Sb$_3$Ga$_2$N$_5$ [#119] | SevenNet-l3i5 (machine-learned potential) | lowest optical phonon at the zone centre (negative if imaginary): -27.04 cm⁻¹
Ag$_{15}$P$_4$S$_{16}$Cl$_3$ [#220], (110) biaxial strain, ε = +3% | DFT (PBEsol) | lowest optical phonon at the zone centre (negative if imaginary): 21.54 cm⁻¹